Computed values

Ti2RuOs (Fm-3m, no. 225)
functional: r2SCAN meta-GGA
density of states within about 0.4 eV of the Fermi level: 0.223 states/eV per atom

zinc-blende Sn0.5Ge0.5
functional: DFT (PBE)
density of states within about 0.4 eV of the Fermi level: 0.071 states/eV per atom

ZrTi2N3 (P-3m1), neutral Ti vacancy, 24-atom cell
functional: revPBE
density of states within about 0.4 eV of the Fermi level: 0.351 states/eV per atom

TiMoS3Se (P3m1), Bi substituting for Ti, 1 in 4
functional: PBE+D3(BJ)
density of states within about 0.4 eV of the Fermi level: 0.308 states/eV per atom

CaInAl2As (P3m1), Zn substituting for Al (4-fold site), 1 in 12
functional: DFT (PBE)
density of states within about 0.4 eV of the Fermi level: 0.366 states/eV per atom

BaSrPt2Sb6 (C2), neutral Sb vacancy (site 2 of 3), 30-atom cell
functional: DFT (PBE)
density of states within about 0.4 eV of the Fermi level: 0.459 states/eV per atom

ordered Hf0.6Zr0.4N (Immm, no. 71), carbon replacing nitrogen (CN) (site 3 of 3), 20% C
functional: MS2
density of states within about 0.4 eV of the Fermi level: 0.283 states/eV per atom

Ti3Ta3Al2C4 (P-3m1, no. 164), neutral titanium monovacancy (VTi) (3-fold site), 48-atom cell
functional: DFT (PBE)
density of states within about 0.4 eV of the Fermi level: 0.355 states/eV per atom